First-principles data

Within MACE-MPA-0+D3(BJ) (machine-learned potential), trigonal ordered GaTe0.5Se0.5 (P-3m1, no. 164) is found to have an elastic constant C44 of 13.92 GPa.

B2 VFe was studied in DFT (LDA), where its elastic constant C44 equals 75.30 GPa and its largest on-site spin moment equals 0.720 μB. When VFe (Pm-3m) is measured, the ordered moment is 0.9 μB (for Fe, ordered alloy, sublattice average, slight atomic disorder, neutron diffraction).

rhombohedral ordered Al1.5Ga0.5S3 (R3, no. 146) was studied in MACE-MPA-0+D3(BJ) (machine-learned potential), where its elastic constant C44 equals 35.87 GPa, its ν_H equals 0.316, its polycrystalline P-wave velocity equals 6.987 km/s, its polycrystalline transverse sound velocity equals 3.623 km/s and its θ_D from elastic constants equals 466.5 K.

tetragonal B2AsSb (P-4m2, no. 115) was studied in MACE-MPA-0 (machine-learned potential), where its elastic constant C44 equals 72.74 GPa, its ν_H equals 0.310, its H_V (empirical estimate) equals 8.468 GPa, its polycrystalline P-wave velocity equals 6.001 km/s, its polycrystalline transverse sound velocity equals 3.147 km/s and its θ_D from elastic constants equals 415.9 K.

Within SevenNet-l3i5 (machine-learned potential), rhombohedral HfSiC2 (R3m, no. 160) (remark: doubtful: the cell is unstable against strain in DFT) is found to have an elastic constant C44 of 35.90 GPa and a ν_H of 0.339.

rhombohedral NbAl5 (R-3c, no. 167) was studied in PET-OMat-S (machine-learned potential), where its elastic constant C44 equals 88.27 GPa.

MnTi2PbO6 (R3) was studied in PET-OMat-S (machine-learned potential), where its elastic constant C44 equals 28.76 GPa, its ν_H equals 0.334, its polycrystalline P-wave velocity equals 5.261 km/s, its polycrystalline transverse sound velocity equals 2.627 km/s and its θ_D from elastic constants equals 382.2 K.

face-centered cubic ruthenium was studied in r2SCAN+rVV10, where its elastic constant C44 equals 262.2 GPa, its ν_H equals 0.260, its polycrystalline P-wave velocity equals 6.963 km/s, its polycrystalline transverse sound velocity equals 3.967 km/s and its θ_D from elastic constants equals 551.5 K. Experimentally, Ru (P63/mmc) has a Debye temperature of 600 K (0 K). Experimentally, Ru (hcp, P63/mmc) has a Poisson's ratio of 0.25 (298 K, annealed), a longitudinal speed of sound of 6530 m/s (293 K) and a transverse speed of sound of 3740 m/s, or 3.74 km/s.